Calculations on rutile germanium dioxide (space group P42/mnm, tetragonal) with DFT-PBEsol yield an energy relative to the Pa-3 structure of -202.2 meV/atom.